Compound & Symmetry & Case & Functional & Remark & Equilibrium activation energy of diffusion by Os vacancies, from its most stable site (Os-rich) [eV] & Equilibrium activation energy of diffusion by Al vacancies, from its most stable site (Os-rich) [eV] & Equilibrium activation energy of diffusion by Os vacancies, from its most stable site (Al-rich) [eV] & Equilibrium activation energy of diffusion by Al vacancies, from its most stable site (Al-rich) [eV] \\
\hline
cubic OsAl & Pm-3m, cubic & palladium impurity atoms dissolved, Δμ_i ≤ 0 and vacancy E_f ≥ 0 as the only bounds on the rich limits, no limits from other compounds & PBEsol on r²SCAN geometries & the same calculation in r2SCAN missed its lab check; this route is in doubt & 4.33 & 8.48 & 3.62 & 10.60 \\